DFT results

Q: What does r²SCAN+D3(BJ) give for In3Se2S in P3m1?
A: The mass per unit volume is 5.198 g cm⁻³, the mean NN distance is 2.604 Å, the a-axis lattice constant is 3.973 Å, the c-axis length is 24.98 Å and the mean bond length between the In site and its 4 nearest neighbours is 2.650 Å.